Computed values

HSE06 run on a Si dangling bond (backed by three C) with added CH3 near the interface of SiO2 on the polar faces of 4H-SiC, 0.8 Å into the 4H-SiC from interface 1, the Si face, (0001), of 4H-SiC against SiO2 (remark: one site in one model; shallow levels aren't counted; a lower structure may be missing; its depth differs with its charge) finished: stable charge across the gap of 4H-SiC = 0.00 e